Computed values

formula & space group & case & functional & remark & result \\
\hline
wurtzite aluminum nitride & P6$_3$mc, no. 186 & Tc$_{\mathrm{Al}}$, charge -2, spin 2, about Cs symmetry, nucleus: Al with 4 N at 1.82 to 1.91 Å, 3.33 Å from the atom with the most spin, mean of 2 alike & PBEsol on HSE06 geometries & - & quadrupole coupling constant C$_Q$(²⁷Al) -5.14 MHz; spin-up minus spin-down electron count in the atom's Voronoi cell 0.013 electrons \\
alpha-aluminum oxide & - & Zn$_{\mathrm{Al}}$-H$_{\mathrm{i}}$ associate, charge +1, spin 1/2, about C1 symmetry, nucleus: Al with 6 O at 1.84 to 1.95 Å, 1.93 Å from the atom with the most spin & DD-PBE0 on HSE06 geometries & the sign means little, as η is near 1 & quadrupole coupling constant C$_Q$(²⁷Al) 3.91 MHz \\